Computed values

WO₂ [Fm3̄m]
functional: r2SCAN+U shifted to the HSE06 gap
direct-transition absorption coefficient α(589 nm): 0.00 per μm
ideal PCE at 0.5 μm absorber thickness (direct transitions only): 0.1 %

Cu6IrO8Cl [Fm-3m]
functional: r2SCAN shifted to the HSE06 gap
direct-transition absorption coefficient α(589 nm): 0.00 per μm
ideal PCE at 0.5 μm absorber thickness (direct transitions only): 12.6 %